bare monoclinic HfO2(-111), intact adsorbed XeF2, coverage 0.76 per nm² | r2SCAN on r2SCAN+rVV10 geometries (remark: at best metastable, as a reacted form is lower) | vacuum level (VL) shift due to the adsorbate, referenced to the adsorbate-free surface -0.41 eV